Computed values

A neutral O vacancy (next to 1 Ge and 2 Si) in SnGeSi2O8 (space group Cmm2) (24-atom cell, from the pure elements) was studied in SevenNet-0 (machine-learned potential), where its ΔEf equals 4.23 eV.
rhombohedral ZrSiC₂(11-20) surface (space group R3m) (d_slab = 8.2 Å) was studied in DFT-LDA (remark: doubtful: it includes the strain energy of another functional's geometry), where its surface energy per unit area equals 1.63 J/m^2.
trigonal Ag₂CuAl (space group P3m1) was studied in EAM (force field), where its minimum optical phonon frequency ω_min at the Γ point (imaginary modes negative) equals 54.38 1/cm.
Within rVV10, 1T-HfS₂ (space group P-3m1) is found to have a hole eff. mass (directional harmonic avg.) of 0.704 m_0.
Within DFT (PBE), monoclinic KMnS₂(001) surface (space group C2/c) (d_slab = 4.9 Å) is found to have a mean nearest-neighbour (NN) spacing of 2.516 angstrom, a slab thickness between the outermost nuclei of 3.773 angstrom and a shortest interatomic distance of 2.302 angstrom.
O substituting for N (site 2 of 2) in B3C6PN2 (space group P1) (1 in 8) was studied in r2SCAN+D4, where its total spin moment ms of the cell equals 1 Bohr magnetons and its largest atomic spin magnetic moment equals 0.282 Bohr magnetons.
monoclinic Ti₂SiGe(100) surface (space group C2/m) (d_slab = 6.6 Å) was studied in DFT (PBE), where its surface energy per unit area equals 1.01 J/m^2.
cubic AgCo₃(111) surface (space group Pm-3m) (d_slab = 8.5 Å) was studied in DFT (PBE), where its N(E) within ~0.2 eV of EF equals 1.009 states/eV per atom, its DOS spin polarization near EF equals -71.25 % and its largest atomic spin magnetic moment equals 1.837 Bohr magnetons.